Simulation summary

In-Ga-O in the amorphous phase (In:Ga at. ratio 1:5), O atom (neighbours Ga at 1.86 Å (which has 5 O), Ga at 1.89 Å (3 O), In at 2.11 Å (5 O); 2.44 Å from the defect) at an O vacancy (charge 0; the missing O was bonded to 3 Ga; nearest metals Ga at 1.4 Å, Ga at 1.6 Å, Ga at 2.8 Å, Ga at 3.2 Å and Ga at 3.4 Å) by LAK on r²SCAN geometries (remark: such values missed their lab check; a learned potential made the glass) → quadrupole coupling C_Q of ¹⁷O 5.46 MHz, field-gradient asymmetry η 0.15
amorphous In-Ga oxide (In:Ga = 2:1), O atom (of a hydroxyl; neighbours In at 2.21 Å (which has 6 O), In at 2.27 Å (5 O), In at 2.33 Å (5 O); H at 0.973 Å; 0.97 Å from the defect) at interstitial H (charge -1; as a hydroxyl; nearest metals In at 2.6 Å, In at 2.6 Å, In at 2.8 Å, In at 2.9 Å and In at 3.3 Å) by LAK on r²SCAN geometries (remark: such values missed their lab check; a learned potential made the glass; metals trap two of the electrons, and in HSE06 such forms are almost never as stable as charge +1) → quadrupole coupling C_Q of ¹⁷O -6.47 MHz, field-gradient asymmetry η 0.45
amorphous mixed oxide of indium, gallium and zinc in the atomic proportions 3:2:1, O atom (bonded to 3 Ga at 1.87 to 1.93 Å), pristine, quenched model 6 by LAK on r²SCAN geometries (remark: such values missed their lab check; a learned potential made the glass) → quadrupole coupling C_Q of ¹⁷O 5.27 MHz
Ga-Zn-O in the amorphous phase (Ga:Zn at. ratio 5:1), O atom (bonded to 3 Ga; 3.24 Å from the defect) at an O vacancy (charge 0; the missing O was bonded to 2 Ga and 1 Zn; nearest metals Ga at 1.6 Å, Ga at 1.6 Å, Zn at 2.3 Å, Ga at 2.9 Å and Ga at 3.2 Å) by LAK on r²SCAN geometries (remark: such values missed their lab check; a learned potential made the glass) → quadrupole coupling C_Q of ¹⁷O 5.35 MHz